Computed values

LDA gives CaGa2Sb [P4/mmm] a volume of 21.5 Å³/atom. r2SCAN predicts that W2Mo2CrN5 [P3m1] (at 10 GPa) has a volume of 9.6 Å³/atom. evGW0@r²SCAN predicts that CsCuZnSe2 [Cmme] has a calculated smallest direct gap of 3.135 eV. TPSS gives W2Si3C5 [Imm2] (+3% uniaxial strain along [010]) (remark: doubtful: the cells may differ in a second way, such as a distortion that only some of them made, so their differences needn't come from the stated change) a density of states within about 0.2 eV of the Fermi level of 0.495 states/eV per atom.